Crystal; Case; Method; Remark; A_iso(¹⁷⁷Hf) [MHz]; Dipolar ¹⁷⁷Hf hyperfine coupling constant T (A∥ = a_iso + 2T) [MHz]
baddeleyite-type HfO2; calcium–tantalum defect pair (Ca_Hf–Ta_Hf), charge -2, spin 1/2, about C1 symmetry, nucleus: Hf with 7 O at 2.04 to 2.24 Å, 3.58 Å from the atom with the most spin; PBEsol on HSE06 geometries; "hardly checked against measurements for such a metal; the isotropic part lacks core polarization"; 4.50; -0.24